DFT results

hafnium tantalum carbide (HfTaC2) (C2/m), C2/m order by PET-OMAD-S (machine-learned potential) -> mean atomic volume 11.5 Å^3/atom
Ta3SbO10 (Pmm2) by PET-MAD-S 1.6 (machine-learned potential) -> mean atomic volume 13.8 Å^3/atom
Al2O2Se (I4/mmm) by MACE-MPA-0 (machine-learned potential) -> mean atomic volume 12.5 Å^3/atom
zirconium vanadium nitride (ZrVN2) (R-3m) by DFT (PBEsol) -> mean atomic volume 10.1 Å^3/atom